Simulation summary

| crystal | case | functional | remark | work function of the uncoated surface [eV] |
|---|---|---|---|---|
| bare CoSi2(111), ending in a Si-Co-Si trilayer | ordered monolayer of the amine C6H7N (R-NH2 → RNH2*, R = phenyl), 4.1 molecules per nm², 2 per cell | BEEF-vdW on rev-vdW-DF2 geometries | not checked against measurements | 5.37 |
| clean platinum (111) surface | ordered monolayer of the thiol C7H8S (R-SH → RS* + ½ H2, R = benzyl), 3.75 molecules per nm², 1 per cell | optB88-vdW on rev-vdW-DF2 geometries | not checked against measurements; noisy by about 0.05 eV | 6.00 |